Computed values

* C in No. 227, decohesion at a (111) layer of interstitial hydrogen atoms, 36.48 H per nm² or 2 per primitive cell of the plane, neutral cell, cut between atomic planes 1.54 Å apart: PBEsol on rescaled r²SCAN geometries (remark: not checked against measurements; the guests by themselves already part the crystal) change in the relaxed work of separation per H atom (its segregation energy from the crystal to the new surface, negative if it embrittles) -1.92 eV, relative change in the relaxed work of separation (from the pure crystal's) -99.9 %, relaxed work of separation (both faces together) 0.010 J/m²